| formula | symmetry | functional | result |
|---|---|---|---|
| Ta3Nb3Sb2 | Pmm2 | r2SCAN meta-GGA | antimony 5p occupation number per atom 3.4; occupied Sb 5p band centre relative to E_F -4.45 eV |
| LaCeBr6 | #38 | r²SCAN+rVV10 | bromine 4p occupation number per atom 5.3; occupied Br 4p band center relative to the valence band maximum -2.93 eV |
| CuSb2F8 | C2/m | r²SCAN+U+rVV10 | copper 3d occupation number per atom 9.1; occupied Cu 3d band center relative to the valence band maximum -3.47 eV; antimony 5s occupation number per atom 1.7; occupied Sb 5s band center relative to the valence band maximum -5.22 eV; antimony 5p occupation number per atom 1.1; occupied Sb 5p band center relative to the valence band maximum -4.22 eV |
| Sn4OF6 | P212121 | r2SCAN meta-GGA | tin 5s occupation number per atom 1.6; occupied Sn 5s band center relative to the valence band maximum -3.60 eV; tin 5p occupation number per atom 1.0; occupied Sn 5p band center relative to the valence band maximum -3.07 eV; oxygen 2p occupation number per atom 5.0; occupied O 2p band center relative to the valence band maximum -3.38 eV |
| BaFe2AmO5 | P4/mmm | r²SCAN+U | americium 5f occupation number per atom 6.3; occupied Am 5f band centre relative to E_F -1.27 eV; oxygen 2p occupation number per atom 5.1; occupied O 2p band centre relative to E_F -4.46 eV |
| ZnRhTeO6 | #163 | r2SCAN meta-GGA | zinc 3d occupation number per atom 9.9; occupied Zn 3d band centre relative to E_F -5.00 eV; rhodium 4d occupation number per atom 7.0; occupied Rh 4d band centre relative to E_F -3.11 eV; tellurium 5s occupation number per atom 0.8; occupied Te 5s band centre relative to E_F -10.19 eV |
| Ba5La3S8 | #166 | r²SCAN+rVV10 | barium 5p occupation number per atom 6.0; occupied Ba 5p band centre relative to E_F -14.17 eV; lanthanum 5d occupation number per atom 2.0; lanthanum 4f occupation number per atom 0.2; occupied La 4f band centre relative to E_F -3.22 eV; sulfur 3p occupation number per atom 5.1 |
| Ag2MnAlSe4 | #82 | r²SCAN+rVV10 | silver 4d occupation number per atom 9.8; occupied Ag 4d band centre relative to E_F -3.51 eV; manganese 3d occupation number per atom 5.3; occupied Mn 3d band centre relative to E_F -2.94 eV; aluminum 3p occupation number per atom 1.7; selenium 4p occupation number per atom 4.8 |
| LaRhF6 | #225 | r2SCAN meta-GGA | fluorine 2p occupation number per atom 5.5; occupied F 2p band center relative to the valence band maximum -4.16 eV |
| C11H19NO6 | P21 | r²SCAN+rVV10 | nitrogen 2p occupation number per atom 3.9; occupied N 2p band center relative to the valence band maximum -4.61 eV |
| Cu3Ag | #74 | r2SCAN meta-GGA | copper 3d occupation number per atom 9.8; occupied Cu 3d band centre relative to E_F -2.81 eV; silver 4d occupation number per atom 9.8; occupied Ag 4d band centre relative to E_F -5.30 eV |
| RbGeI3 | Pnma | r²SCAN+rVV10 | rubidium 4p occupation number per atom 6.0; occupied Rb 4p band center relative to the valence band maximum -10.54 eV; germanium 4s occupation number per atom 2.0; occupied Ge 4s band center relative to the valence band maximum -6.47 eV; germanium 4p occupation number per atom 1.9; iodine 5p occupation number per atom 5.3 |